Computed values

* m-ZrO$_2$, La dopant on a Zr site ($\mathrm{La_{Zr}}$), charge +1, spin 1, about C1 symmetry, nucleus: Zr with 7 O at 2.01 to 2.35 Å, 2.13 Å from the atom with the most spin: hybrid DFT (HSE06) (remark: a lower, rearranged state exists) C$_Q$(⁹¹Zr) -43.5 MHz, asymmetry of the EFG tensor 0.12, N↑ − N↓ in the atom's Voronoi cell -0.015 electrons, s-projected spin magnetization within the atom's PAW sphere -0.003 electrons, integrated d spin density inside the atomic PAW sphere -0.011 electrons